DFT results

We ran LDA on r²SCAN+rVV10 geometries on Fe-for-Hf substitution at the (010)-plane 180° ferroelectric domain wall in o-phase (Pca2_1) Hf0.5Zr0.5O2 (with the tetragonal pattern reversed and the polar layers in register, which is locally Pbca, cations ordered in planes that alternate along c, charge -1, defect at (0, 0, 0) of the non-polar parent's cell, one defect per 53 Å² of wall, wall moving with oxygen crossing the cation plane) (remark: not checked against measurements) and found that its barrier to domain-wall motion in the defect-free reference, same wall area is 0.766 eV. When Fe replacing Ti at the 180° (110) DW in tetragonal-phase PbTiO3 (with a and b clamped to SrTiO3, charge -1, defect at (0.5, 0.5, 0.5) of the non-polar parent's cell, one defect per 91 Å² of wall) is calculated with LDA on r²SCAN+rVV10 geometries (remark: not checked against measurements; may not be converged with the cell's length), the barrier to domain-wall motion in the defect-free reference, same wall area is 0.373 eV.